Simulation summary

| Crystal | Symmetry | Case | Functional | Remark | Result |
|---|---|---|---|---|---|
| Ga5P4As | R-3m | - | TM | - | density of states within about 0.2 eV of the Fermi level 0.480 states/eV per atom |
| yttrium platinum phosphide (Y₂Pt₅P₂) | P4/mmm, #123 | - | TM | doubtful | density of states within about 0.2 eV of the Fermi level 0.329 states/eV per atom |
| barium gallium germanide (Ba₃Ga₂Ge₂) | Immm, #71 | ε_biax = +2.4% in the (001) plane | OFR2 | - | density of states within about 0.2 eV of the Fermi level 0.332 states/eV per atom |
| intermetallic Nb₃Ru₄Ag | I4/mmm, #139 | - | DFT-PBEsol | - | density of states within about 0.2 eV of the Fermi level 0.379 states/eV per atom; shear modulus (Hill average) 94.69 GPa; Young's modulus (Hill average) 251.7 GPa; elastic constant C11 392.5 GPa; elastic constant C12 159.6 GPa; elastic constant C13 192.3 GPa |